Simulation summary

* low-density non-crystalline InGaZnO$_4$ (mass density 5.53 g/cm³), O atom (bonded to 3 In and 1 Zn at 1.95 to 2.46 Å), pristine, quenched model 1: r²SCAN (remark: such values missed their lab check; a learned potential made the glass) ¹⁷O quadrupolar coupling constant C_Q 2.55 MHz, quadrupolar asymmetry 0.89
* non-crystalline In–Ga–Zn oxide with [In]:[Ga]:[Zn] = 5:1:3, O atom (bonded to 2 In, 1 Ga and 1 Zn; 3.12 Å from the defect) at an O vacancy (charge 0; the missing O was bonded to 2 In and 2 Zn; nearest metals Zn at 1.7 Å, Zn at 1.8 Å, In at 2.4 Å, In at 2.7 Å and Zn at 2.7 Å): HSE06 on r2SCAN geometries (remark: such values missed their lab check; a learned potential made the glass) ¹⁷O quadrupolar coupling constant C_Q -3.70 MHz
* non-crystalline In–Ga–Zn oxide with [In]:[Ga]:[Zn] = 10:1:1, O atom (of a hydroxyl; neighbours In at 2.29 Å (which has 6 O), In at 2.34 Å (6 O), In at 2.43 Å (6 O); H at 0.974 Å; 0.97 Å from the defect) at interstitial H (charge +1; as a hydroxyl; nearest metals In at 2.6 Å, In at 2.7 Å, In at 2.7 Å, Ga at 2.9 Å and In at 3.0 Å): LAK on r2SCAN geometries (remark: such values missed their lab check; a learned potential made the glass) ¹⁷O quadrupolar coupling constant C_Q -6.50 MHz, quadrupolar asymmetry 0.65
* amorphous In-Ga-Zn oxide (In:Ga:Zn = 2:1:2), O atom (bonded to 2 In, 1 Ga and 1 Zn at 1.86 to 2.20 Å), defect-free, quenched sample 2: r²SCAN (remark: such values missed their lab check; a learned potential made the glass) ¹⁷O quadrupolar coupling constant C_Q -2.41 MHz, quadrupolar asymmetry 0.76
* non-crystalline In-Ga oxide of metal composition In:Ga = 1:2, O atom (bonded to 2 In and 1 Ga at 1.86 to 2.19 Å), pristine, quenched model 1: HSE06 on r2SCAN geometries (remark: such values missed their lab check; a learned potential made the glass) ¹⁷O quadrupolar coupling constant C_Q 4.34 MHz
* non-crystalline In–Ga–Zn oxide with [In]:[Ga]:[Zn] = 2:1:1, O atom (bonded to 2 In and 1 Ga; 2.64 Å from the defect) at an O vacancy (charge 0; the missing O was bonded to 3 In and 1 Zn; nearest metals In at 1.8 Å, In at 2.0 Å, Zn at 2.1 Å, In at 2.6 Å and Ga at 3.3 Å): r²SCAN (remark: such values missed their lab check; a learned potential made the glass) ¹⁷O quadrupolar coupling constant C_Q 6.57 MHz, quadrupolar asymmetry 0.65
* non-crystalline In-Ga oxide of metal composition In:Ga = 2:1, O atom (bonded to 3 In and 1 Ga at 1.88 to 2.26 Å), pristine, quenched model 2: LAK on r2SCAN geometries (remark: such values missed their lab check; a learned potential made the glass) ¹⁷O quadrupolar coupling constant C_Q -1.85 MHz
* non-crystalline In–Ga–Zn oxide with [In]:[Ga]:[Zn] = 1:3:6, O atom (bonded to 1 Ga and 3 Zn at 1.87 to 2.14 Å), pristine, quenched model 2: r²SCAN (remark: such values missed their lab check; a learned potential made the glass) ¹⁷O quadrupolar coupling constant C_Q 2.27 MHz, quadrupolar asymmetry 0.03